First-principles data

At the PBEsol level, Mg4Zn3Cd3Se8Te2 (No. 8) shows an electron effective mass m* of 0.11 m0.